Within r2SCAN+rVV10, TlIn2NpCl6 (space group C2/m) is found to have a formation energy per atom of -1.57 eV per atom.
La2PdAl4Ge2 (space group I4/mmm) was studied in r²SCAN, where its ⟨ε_2^inter⟩ (800–2500 nm) equals 20.
Within r²SCAN, Ba2HgWO6 (space group C2/m) is found to have a mean atomic volume of 15.1 Å³ per atom.
Na2SnSiO4(CO3) (space group P21/m) was studied in HSE06, where its calculated minimum direct energy gap equals 5.24 eV, its calculated SOC-corrected band gap equals 5.24 eV and its calculated spin-orbit-corrected direct band-gap energy equals 5.24 eV.
Within r²SCAN, CaYMgGa (space group F-43m) is found to have a formation energy per atom of -0.32 eV per atom.
SrCa2MnCl8 (space group P2/m) was studied in r2SCAN+U+rVV10, where its T_CW equals -1.1 K.
Tc4Si7 (space group P-4c2) was studied in r²SCAN, where its mean net atomic charge of Tc from Bader analysis equals -0.52 e and its mean net atomic charge of Si from Bader analysis equals 0.30 e.
Within r²SCAN, TiPd2Zn (space group I4/mmm) is found to have a CIELAB lightness L* of 78, a color coordinate a* of -2, a b* (CIELAB color) of 6 and a C* (CIELAB color) of 6.
PtSi (space group P4/nmm) was studied in r²SCAN, where its reflectance at a wavelength of 450 nm equals 43 %, its reflectance at a wavelength of 550 nm equals 46 %, its reflectance at a wavelength of 633 nm equals 47 % and its reflectance at a wavelength of 650 nm equals 47 %.
SrYRh2In4 (space group Amm2) was studied in r²SCAN, where its spectral position of the reflectivity minimum equals 540 nm and its reflectivity at the bottom of the spectral dip equals 46 %.
Within r²SCAN, Ag6PdF12 (space group R-3) is found to have a μ_0M_s of 0.084 T and a DOS spin polarization at E_F of -100 %.
LaRhAuGe2 (space group P4/nmm) was studied in r²SCAN, where its reflectance at a wavelength of 450 nm equals 43 %, its reflectance at a wavelength of 550 nm equals 45 %, its reflectance at a wavelength of 633 nm equals 50 % and its reflectance at a wavelength of 650 nm equals 52 %.
C17H11NO4 (space group P-1) was studied in r2SCAN+rVV10, where its main component V_zz of the EFG tensor at N equals -6.99 ×10²¹ V/m², its EFG asymmetry (N) equals 0.20, its absolute value of eQV_zz/h at the nitrogen nucleus equals 3.45 MHz and its frequency of the uppermost N NQR line equals 2.77 MHz.
Within r2SCAN+rVV10, Cs2MnTiS4 (space group Fddd) is found to have a hole effective mass along the a axis of 1.1 m_0 and a hole effective mass along b of 19 m_0.
Ba3Ca3As4P2 (space group P-62m) was studied in r2SCAN+rVV10, where its electron occupation of the 3p subshell per phosphorus atom equals 4.5 and its DOS-weighted average of E − E_VBM over occupied P 3p states equals -2.07 eV.
RbU3O9 (space group Cmmm) was studied in r2SCAN+U shifted to the HSE06 gap, where its refractive index along the a axis at 589 nm equals 2.11, its refractive index along the b axis at 589 nm equals 2.12 and its refractive index along the c axis at 589 nm equals 2.17.